Simulation summary

Task: estimate the r2SCAN result for a Zn atom (neighbours O at 1.91, 1.96, 1.99 and 2.03 Å; nearest metal Zn at 3.05 Å) in amorphous InGaZnO4 (cooled at 270 K/ps) (defect-free, quenched sample 6) (remark: not checked against measurements; a learned potential made the glass).
Answer: initial-state contribution to the Zn 1s binding energy shift from the average over Zn atoms in the defect-free film -0.58 eV